DFT results

formula	space group	system	functional	remark	result
lithium bismuthate	#167	on the lattice of LiNbO3	GGA-PBE	doubtful	mean electronic relative permittivity 5.719
ordered Mg0.5Cd0.5Se0.25Te0.75	#42	+0.8% biaxial strain in the (001) plane	GGA-PBEsol	-	lattice constant a 9.066 Å; lattice constant b 9.093 Å; lattice constant c 12.48 Å; density 4.748 g/cm³; mean distance to the nearest neighbour 2.683 Å; shortest distance from Te to its first shell of neighbours 2.781 Å
ordered PbS0.5Se0.5	#123	-	GGA-PBE	-	volume 28.6 Å³/atom
CrLaKO4	#65	Amm2 order with 67% unlike pairs	GGA-PBE	-	net magnetic moment 0.29 μB/atom